According to HSE06+SOC, electrons in cubic perovskite CsCaBr3 [Pm-3m] has a Seebeck coefficient at 300 K (doping 1e+18 per cm³) of -354 μV/K, a Seebeck coefficient at 300 K (doping 1e+19 per cm³) of -168 μV/K and a Seebeck coefficient at 300 K (doping 1e+20 per cm³) of -50 μV/K.
At the HSE06+SOC level, n-type conduction in C₁₆H₂₄AgKN₄O₁₂ [I4/m] (remark: The electrons are so heavy that they may hop rather than move in bands, which the calculation assumes) shows a Seebeck coefficient at 300 K (doping 1e+21 per cm³) of -87 μV/K.
According to HSE06+SOC, p-type carriers in ZrGeTe [P4/nmm] has a Seebeck coefficient at 300 K (doping 1e+18 per cm³) of 1 μV/K, a Seebeck coefficient at 300 K (doping 1e+19 per cm³) of 1 μV/K and a Seebeck coefficient at 300 K (doping 1e+20 per cm³) of 1 μV/K.
At the HSE06+SOC level, p-type carriers in NaBa₄Bi₃O₁₂ [Im3̄m] shows a Seebeck coefficient at 300 K (doping 1e+18 per cm³) of 797 μV/K, a Seebeck coefficient at 300 K (doping 1e+19 per cm³) of 599 μV/K, a Seebeck coefficient at 300 K (doping 1e+20 per cm³) of 400 μV/K and a Seebeck coefficient at 300 K (doping 1e+21 per cm³) of 201 μV/K.